* scandium tantalate (I-4m2, tetragonal): PBE (remark: doubtful) average electron effective mass 0.50 mₑ
* ordered YSc0.5Ga0.5N2 (P4mm, tetragonal): PBE average electron effective mass 0.21 mₑ
* TiSiC2 (P3m1, trigonal): r2SCAN (remark: doubtful) average electron effective mass 0.92 mₑ
* phosphorus pentafluoride (P63/mmc, hexagonal), same cell size and shape as AsF5: optB88-vdW average electron effective mass 1.13 mₑ
* ordered Ba0.5Sr0.5HfO3 (P4/mmm, tetragonal), +2% [110] uniaxial strain, lateral dimensions fixed: PBEsol average electron effective mass 0.46 mₑ
* cinnabar mercury telluride: PBE+D4 average electron effective mass 0.63 mₑ; vs measured: HgTe (F-43m): electron mass 0.029 m_e (5.1e+17 carriers per cm³, 300 K, at Fermi level, degenerate n-type, transverse magnetic field thermopower)
* ordered Y3Ga0.5Al0.5N4 (P3m1, trigonal): PBEsol average electron effective mass 0.38 mₑ
* BiPF10 (P-1): PBE+D3(BJ) average electron effective mass 1.69 mₑ
* PbGeO2 (Cm, monoclinic), under an applied pressure of 0.5 GPa: rev-vdW-DF2 average electron effective mass 0.50 mₑ
* MgZnSnO4 (Pmma, orthorhombic): PBE average electron effective mass 0.24 mₑ
* ordered Zn0.5Cd0.5Te (P3m1, trigonal): PBE average electron effective mass 0.06 mₑ
* BaPbTi2O6 (P4mm, tetragonal): PBEsol+U (remark: doubtful) average electron effective mass 0.85 mₑ
* ordered Mg0.5Zn0.5O (Cm, monoclinic), under biaxial strain of +1% in the (100) plane: r2SCAN average electron effective mass 0.30 mₑ
* theta-aluminum oxide: LDA average electron effective mass 0.39 mₑ
* ordered Hf0.5Zr0.5Si0.5Ge0.5O4 (I-4m2, tetragonal), under biaxial strain of +2.4% in the (001) plane: PBE average electron effective mass 2.15 mₑ
* YScAl4N6 (Cm, monoclinic), under biaxial strain of +1.5% in the (001) plane: r2SCAN average electron effective mass 0.43 mₑ